Computed values

At the rev-vdW-DF2 level, the band of the twist of SiH2 bonded to Cl and Ge (one mode per cell) at the reacting site after the step SiH2Cl2(g) → SiH2Cl* + Cl* (at neighbouring atoms of two dimers in one row (bare Ge and bare Ge)) on otherwise H-passivated Si(001)-(2×1) surface (slab model with a cell area of 2.4 nm²) (remark: the product may have lower forms) shows a harmonic frequency of 675 1/cm.